Computed values

Q: What does ωB97M-V//r²SCAN+rVV10 with a CCSD(T) cluster correction give for the reaction O-GaMe2* + H2O → O-GaMe(OH)* + CH4 (co-reactant's ligand exchange; following O-H* + GaMe3 → O-GaMe2* + CH4; the grafted Ga is bonded to one O and one OH of the surface) on α-cristobalite SiO2(101) with 4.9 single Si-OH groups per nm² (1.63 nm² slab cell) (remark: r2SCAN+rVV10 missed its lab check on barriers)?
A: The transition-state energy relative to the adsorbed state is 1.47 eV, the saddle-point energy relative to the separated reactants is 0.63 eV and the reverse activation energy from the adsorbed products is 1.33 eV.

Task: estimate the r²SCAN+rVV10 result for the reaction SiHCl3(g) → SiCl3* + H* (dissociative adsorption) at the two atoms of one dimer (bare Ge and bare Ge) on otherwise H-terminated Si(001)-(2×1) (2.36 nm² slab cell) (remark: this method missed its lab check on barriers).
Answer: transition-state energy relative to the adsorbed state 0.51 eV, saddle-point energy relative to the separated reactants 0.16 eV, activation energy of the reverse reaction 2.16 eV and ΔE‡_overall, largest rise from any state to a subsequent one 0.51 eV

Task: estimate the HSE06-D3(BJ)//r²SCAN+rVV10 result for the reaction NH2* + aniline → NHPh* + NH3 (surface group's replacement) on β-Si3N4(10-10) with 4.5 NH2 and 4.5 NH per nm² (1.32 nm² cell) (remark: not checked against measurements).
Answer: transition-state energy above the adsorbed reactants 1.80 eV, relative energy of the TS (separated reactants = 0) 0.83 eV, reverse activation energy relative to the adsorbed products 1.35 eV and overall energy barrier including desorption (largest rise from any state to a subsequent one) 1.80 eV

Q: What does r²SCAN+rVV10 give for the reaction NH2* + BuSH → SBu* + NH3 (BuSH = butanethiol) on silicon (100)-(2×1) surface in which every dimer carries one NH2 group and one hydrogen atom (NH2 always on the same side of the row) (lateral cell area: 1.18 nm²) (remark: this method missed its lab check on barriers)?
A: The ΔE‡ (from the adsorbed state) is 0.51 eV and the ETS − E(separated reactants) is -0.03 eV.

Task: estimate the rev-vdW-DF2//r²SCAN+rVV10 result for the reaction Ge-H* + SiMe3(NMe2) → Ge-SiMe3* + HNMe2 (ligand exchange on a hydrogen-ended surface) on Ge(111), with one H on each top Ge atom (1.25 nm² cell) (remark: not checked against measurements).
Answer: transition-state energy relative to the adsorbed state 0.99 eV, saddle-point energy relative to the separated reactants 0.59 eV, reverse activation energy from the adsorbed products 0.97 eV and overall energy barrier including desorption (largest rise from any state to a later one) 0.99 eV

Task: estimate the RPBE//r²SCAN+rVV10 result for the reaction Ru(EtCp)(dmpd) → Ru(dmpd)* + EtCp* (Ru(EtCp)(dmpd) = (2,4-dimethylpentadienyl)(ethylcyclopentadienyl)ruthenium) on clean W(110) (lateral cell area: 1.13 nm²) (remark: r2SCAN+rVV10 missed its lab check on barriers; a higher saddle may lie on the way; crowded by its periodic images; the adsorbed molecule has a nearly broken bond; the saddle may be that of another motion).
Answer: ΔE‡ (from the adsorbed state) 1.19 eV

Task: estimate the r²SCAN+rVV10 result for the reaction O-H* + SiCl4 → O-SiCl3* + HCl (first ligand exchange) on hydroxylated m-HfO2(-111) (2.3 terminal OH nm⁻², 2.3 bridging OH nm⁻²) (1.31 nm² slab cell) (remark: this method missed its lab check on barriers; a higher saddle may lie on the way; no saddle was found).
Answer: activation energy from the start of the reaction path 1.51 eV

Task: estimate the rev-vdW-DF2//r²SCAN+rVV10 result for the reaction O-H* + TiCl4 → O-TiCl3* + HCl (first ligand exchange) on hydroxylated α-Al2O3(0001) surface (15.3 bridging OH nm⁻²) (1.37 nm² slab cell) (remark: r2SCAN+rVV10 missed its lab check on barriers).
Answer: activation barrier from an intermediate 0.60 eV, saddle-point energy relative to the separated reactants -0.71 eV, barrier for the back reaction out of an intermediate 0.63 eV and overall energy barrier including desorption (largest rise from any state to a later one) 1.11 eV

Q: What does HSE06-D3(BJ)//r²SCAN+rVV10 with a ωB97M-V cluster correction give for the reaction CH3* + H* → CH4(g) (recombinative desorption) at an atom of a step's edge and the lower terrace's nearest (Si-CH3 and C-H) on otherwise hydrogen-terminated 4H-SiC(000-1) surface with steps one bilayer high (2.62 nm² slab cell) (remark: r2SCAN+rVV10 missed its lab check on barriers; a state with two lone dangling bonds may have a lower, spin-polarized form)?
A: The reaction barrier is 3.45 eV, the reverse activation energy from the adsorbed products is 0.20 eV and the overall energy barrier including desorption (largest rise from any state to a later one) is 3.45 eV.

Task: estimate the rev-vdW-DF2 on r²SCAN+rVV10 geometries result for the reaction Si-H + H2S → Si-SH + H2 of one molecule with one Si-H bond in hydrogenated amorphous silicon carbonitride (SiCN:H) with 39% H (modelled as Si36N22C28H54) (at the bond with the lowest transition state found) (remark: barely checked against measurements; the glass is a bond-switching model; probably about 0.2 eV too low, to judge by coupled cluster on molecules).
Answer: activation energy relative to the molecule's lowest-energy state next to the bond 1.74 eV

Q: What does HSE06-D3(BJ)//r²SCAN+rVV10 with a ωB97M-V cluster correction give for the reaction SiH2Cl2(g) → SiH2Cl* + Cl* (dissociative adsorption; SiH2Cl goes to the Si atom and Cl to the Sb atom) at the two atoms of one dimer (bare Si and bare Sb) on otherwise H-terminated Si(001)-(2×1) (2.36 nm² slab cell) (remark: r2SCAN+rVV10 missed its lab check on barriers; other bonds change too; the surface rearranged as it relaxed)?
A: The activation energy from the start of the reaction path is 1.33 eV, the saddle-point energy relative to the separated reactants is 0.89 eV, the activation energy of the reverse reaction is 0.91 eV and the ΔE‡_overall, largest rise from any state to a subsequent one is 1.33 eV.

Q: What does r²SCAN+rVV10 give for the reaction C4H10N* → C4H9* + HN* at a full inhibitor layer of butylamine (bound by BuNH2 → C4H10N* + ½ H2; 6.1 per nm²) on clean Cu(111) (lateral cell area: 1.48 nm²) (remark: this method missed its lab check on layers' densities and losses)?
A: The activation energy barrier is 2.13 eV.

Task: estimate the HSE06-D3(BJ)//r²SCAN+rVV10 result for the ligand transfer F* + Al(CH3)3 → CH3* + AlF(CH3)2, which hands CH3 to a top In atom (originally bonded to 3 O and 3 F) on F-terminated bixbyite In2O3(111) (3.4 F nm⁻²) (lateral cell area of 1.78 nm²) (remark: r2SCAN+rVV10 missed its lab check on barriers; a higher saddle may lie on the way).
Answer: ΔE‡ relative to the adsorbed state 1.15 eV, transition-state energy vs. reactants at infinite separation -0.66 eV, reverse activation energy from the adsorbed products 2.10 eV and overall barrier including desorption (largest rise from any state to a later one) 2.57 eV

Task: estimate the ωB97M-V//r²SCAN+rVV10 result for the ligand transfer O* + TiF4 → O-TiF3* + F*, which hands F to a top Zn atom (originally bonded to 3 O) on bare wz-ZnO(10-10) (lateral cell area of 1.34 nm²) (remark: not checked against measurements; a higher saddle may lie on the way; the ligand ends on another atom; the saddle may be that of another motion).
Answer: ΔE‡ relative to the adsorbed state 0.91 eV, transition-state energy vs. reactants at infinite separation -1.55 eV and activation energy of the reverse reaction 0.95 eV

Q: What does optB88-vdW//r²SCAN+rVV10 give for the reaction Ru(cymene)(chd) → C16H21Ru* + H* (by C-H scission; Ru(cymene)(chd) = (1,3-cyclohexadiene)(p-cymene)ruthenium) on clean Ru(0001) (lateral cell area: 1.01 nm²) (remark: r2SCAN+rVV10 missed its lab check on barriers; a higher saddle may lie on the way; crowded by its periodic images; the adsorbed molecule has a nearly broken bond)?
A: The ΔE‡ (from the adsorbed state) is 1.00 eV.